First-principles data

Crystal, System, Functional, Remark, "Ea,fwd [eV]", Barrier height for the reverse reaction [eV]
interfacial O vacancy in the SiO2/Si(001) model 3, "0.1 Å into the amorphous SiO2 from interface 1, total charge +1, reaction: Si-H-Si → Si-Si + H on a nearby anion", HISS, "one path at one site in one model; more than one step, with one saddle converged; not checked against measurements", 2.09, 1.31